Mo3 Re1 S5 Se3 (Cm), +2.4% biaxial strain parallel to (100) by PBE+D3(BJ) (remark: doubtful) => electronic DOS in a window of about ±0.4 eV centered on the Fermi energy 0.277 states/eV per atom
Co8 Nb1 Ti1 W2 (P3m1), +2.25% biaxial strain parallel to (112̄0) by rSCAN => electronic DOS in a window of about ±0.4 eV centered on the Fermi energy 1.133 states/eV per atom, spin polarisation in the vicinity of the Fermi level -25.97 %, highest spin moment of any atom 1.703 Bohr magnetons
Mn1 Ni1 P1 (Pnma) by LAK => electronic DOS in a window of about ±0.4 eV centered on the Fermi energy 0.554 states/eV per atom, spin polarisation in the vicinity of the Fermi level -21.37 %, highest spin moment of any atom 2.953 Bohr magnetons
beta-tantalum metal (P4₂/mnm) by DFT (PBEsol) => electronic DOS in a window of about ±0.4 eV centered on the Fermi energy 0.874 states/eV per atom
Li9 Si4 (P6₃/mmc) by RPBE => electronic DOS in a window of about ±0.4 eV centered on the Fermi energy 0.208 states/eV per atom
Mo3 S8 Sn1 (Pmm2), +1.2% biaxial strain parallel to (010) by GFN1-xTB (tight binding) (remark: doubtful: it relaxed to a cell whose proportions differ from the given one's by over 8%) => electronic DOS in a window of about ±0.4 eV centered on the Fermi energy 0.190 states/eV per atom, E(ε) − E(0) 2.822 meV atom⁻¹, mean biaxial stress (tension positive) 2.039 GPa
Al2 As3 In4 N3 (Pmm2) by DFT (PBEsol) => electronic DOS in a window of about ±0.4 eV centered on the Fermi energy 0.170 states/eV per atom
NiO (nickel monoxide), 2D form by WC => electronic DOS in a window of about ±0.4 eV centered on the Fermi energy 0.896 states/eV per atom, spin polarisation in the vicinity of the Fermi level -45.31 %, highest spin moment of any atom 0.885 Bohr magnetons
As3 Bi1 Cu4 S4 (Pm), -1.6% biaxial strain parallel to (001) by DFT (PBEsol) (remark: doubtful: the average over energy may be far from the value at the Fermi level itself, and can even change the other way) => electronic DOS in a window of about ±0.4 eV centered on the Fermi energy 0.134 states/eV per atom
Re4 S5 Se3 (Cm) by DFT (PBE) => electronic DOS in a window of about ±0.4 eV centered on the Fermi energy 0.288 states/eV per atom
MgNi4S6 (R-3) by SCAN => electronic DOS in a window of about ±0.4 eV centered on the Fermi energy 0.579 states/eV per atom
C5 Ge2 Si5 (Cm), under an applied pressure of 1.5 GPa by r2SCAN meta-GGA (remark: doubtful) => electronic DOS in a window of about ±0.4 eV centered on the Fermi energy 0.104 states/eV per atom
Co6 Ge4 Hf1 Si2 (P6̄m2), +1% biaxial strain parallel to (112̄0) by r2SCAN meta-GGA => electronic DOS in a window of about ±0.4 eV centered on the Fermi energy 0.566 states/eV per atom, E(ε) − E(0) 3.382 meV atom⁻¹, mean biaxial stress (tension positive) 4.396 GPa
Nb1 O4 Ru1 (Cmmm) by r2SCAN meta-GGA => electronic DOS in a window of about ±0.4 eV centered on the Fermi energy 0.476 states/eV per atom, highest spin moment of any atom 0.570 Bohr magnetons
Ta2W2SSe7 (P3m1) by DFT (PBE) => electronic DOS in a window of about ±0.4 eV centered on the Fermi energy 0.350 states/eV per atom
SiSe₂ (silicon(IV) selenide) (Pa3̄) by WC => electronic DOS in a window of about ±0.4 eV centered on the Fermi energy 0.417 states/eV per atom
HfZr2N3 (P-6m2), +1% biaxial strain in the (0001) plane by DFT (PBE) => electronic DOS in a window of about ±0.4 eV centered on the Fermi energy 0.244 states/eV per atom
B5 N6 Sb1 (Amm2) by PBE+D3(BJ) (remark: doubtful) => electronic DOS in a window of about ±0.4 eV centered on the Fermi energy 0.233 states/eV per atom
Ba3 Sn2 Te7 (I4/mmm) by r2SCAN meta-GGA (remark: doubtful) => electronic DOS in a window of about ±0.4 eV centered on the Fermi energy 0.314 states/eV per atom
Fe2 Mn1 Ni12 Pt1 (R3̄m) by r2SCAN meta-GGA => electronic DOS in a window of about ±0.4 eV centered on the Fermi energy 0.756 states/eV per atom, spin polarisation in the vicinity of the Fermi level -57.18 %, highest spin moment of any atom 3.522 Bohr magnetons
PdAu4Cu3Sn4 (C2/m), at 1.5 GPa by DFT (PBEsol) => electronic DOS in a window of about ±0.4 eV centered on the Fermi energy 0.332 states/eV per atom
Ta2W2Se7Te (P3m1) by r2SCAN+rVV10 => electronic DOS in a window of about ±0.4 eV centered on the Fermi energy 0.348 states/eV per atom
O8 V1 Zr3 (Pm3̄m) by r2SCAN meta-GGA => electronic DOS in a window of about ±0.4 eV centered on the Fermi energy 0.220 states/eV per atom, spin polarisation in the vicinity of the Fermi level 97.08 %, highest spin moment of any atom 0.989 Bohr magnetons
C2 Ta1 V1 (P6̄), under an applied pressure of 5 GPa by WC (remark: doubtful: the average over energy may be far from the value at the Fermi level itself, and can even change the other way) => electronic DOS in a window of about ±0.4 eV centered on the Fermi energy 0.467 states/eV per atom